First-principles data

O8Rh2TaV (Imm2) was studied in r²SCAN+rVV10, where its calculated E_g equals 0.38 eV.
Within DFT (r2SCAN), the (111) surface of V3Ni2Si (Fd-3m) is found to have a vacuum work function of 4.82 eV.
Within r²SCAN+rVV10, O4Sr3Tl2(0001) (P-3m1) is found to have a surface energy per unit area of 0.19 J/m^2.
Within DFT (r2SCAN), the (01-12) surface of TiMo3C4 (R3m) is found to have a surface energy per unit area of 3.20 J/m^2.
AgAlCdMgS4 (I-4) was studied in r²SCAN+rVV10, where its calculated E_g equals 2.24 eV.
Within r²SCAN+rVV10, Ge4IrNi3(111) (Pm) (spin-restricted) is found to have a surface energy per unit area of 1.76 J/m^2.
B2Ca3N4 (Pm-3m) was studied in r²SCAN+rVV10, where its G equals 46 GPa and its elastic modulus equals 119 GPa.
Ba3CCsF4N5 (P2_12_12) was studied in hybrid DFT (HSE06), where its calculated E_g equals 4.19 eV.
Within r²SCAN+rVV10, GeNa2P2Sn (Pmn2_1) is found to have an average volume per atom of 23.2 Å^3/atom.
Within DFT (r2SCAN), BiMgO5P(101) (P2_1/c) is found to have a valence band maximum below the vacuum level of 7.17 eV.
Ta5C3N3 (Cmcm) was studied in DFT (r2SCAN), where its magnetization M equals 0.00 μB/atom.
MgCo8Al7 (Pm-3m) was studied in DFT (r2SCAN), where its heat of formation equals -0.43 eV/atom.
Within DFT (r2SCAN), HgN3Zr4(01-18) (R-3m) is found to have a vacuum work function of 3.00 eV.
Within DFT (r2SCAN), AsBaO7Re (P2_1) is found to have a bulk modulus K of 30 GPa.
Mn2InSbO6 (R3) was studied in r²SCAN+U, where its heat of formation equals -1.91 eV/atom.
Within DFT (r2SCAN), Co5Sb5Ta4 (I-4) is found to have a density of 10.66 g cm⁻³, a formation energy ΔE_cp relative to the most competing phases of -132 meV per atom and an atomization energy per atom of 5.18 eV/atom.